First-principles data

Compound, Space group, System, Functional, Result
Ba4ScSbTa2O12, P4/mmm, +2% uniaxial strain along [110], GGA-PBEsol, lattice parameter a 5.884 Å; lattice constant c 8.333 Å; volumetric mass density 7.312 g/cm3; average nearest-neighbor distance 2.181 Å; minimum first-shell distance around Sc 2.001 Å; first-shell Sc bond distance (max.) 2.213 Å
ordered Ta₀.₂Nb₀.₈N, Amm2, -, WC, D(E) averaged from about 0.2 eV below to about 0.2 eV above E_F 0.103 states/eV per atom